Simulation summary

We ran r2SCAN meta-GGA on a (0001)-oriented Co surface (space group P6/mmm) (4.0 Å thick layer) and found that its net magnetization is 1.94 Bohr magnetons per atom.